Formula & Symmetry & Method & Result \\
\hline
AlW$_{2}$Ge$_{3}$ & P4mm & r2SCAN & minimum tungsten–germanium bond distance d$_{min}$ 2.64 angstrom; minimum aluminum–germanium bond distance d$_{min}$ 2.67 angstrom \\
GaPt$_{2}$BaGe & P4/nmm & r2SCAN & ε$_{2}$^inter(0.5 eV) 66; ε$_{2}$^inter(0.75 eV) 40; ε$_{2}$^inter(1 eV) 29; ε$_{2}$^inter(1.25 eV) 25; ε$_{2}$^inter(1.5 eV) 19; ε$_{2}$^inter(2 eV) 11 \\
ZnPd$_{2}$Ba$_{2}$ & C2/c & r2SCAN & worst-axis ρ$_{0λ}$ 39.6 ×10⁻¹⁶ Ω m² \\
V$_{3}$TaC$_{2}$ & Imma & r2SCAN & Ta-5d N(E$_{F}$) per eV per Ta atom 0.48; V-3d N(E$_{F}$) per eV per V atom 1.05; C-2p N(E$_{F}$) per eV per C atom 0.066 \\
La$_{2}$C$_{2}$S & C2/c & r2SCAN & elastic tensor component C$_{11}$ 123 GPa; elastic tensor component C$_{12}$ 69.9 GPa; elastic tensor component C$_{13}$ 53.7 GPa; elastic tensor component C$_{22}$ 129 GPa; elastic tensor component C$_{23}$ 34.7 GPa; elastic tensor component C$_{33}$ 160 GPa \\
Pt$_{4}$Rh$_{4}$Nb & I4/mmm & r2SCAN & ε$_{2}$^inter(3 eV) 24; ε$_{2}$^inter(5 eV) 6.5 \\
C$_{10}$H$_{11}$Br$_{2}$CuNO$_{5}$S & P$\bar{1}$ & r2SCAN+rVV10 & VB effective density of states at 300 K 1.7e+20 cm⁻³; energy separation to the next valence band of the same spin 0.07 eV; energy distance to the opposite-spin VBM 0.06 eV \\
YNb2O5N & P1 & r2SCAN with spin–orbit coupling & r²SCAN energy gap with spin-orbit interaction 3.02 eV \\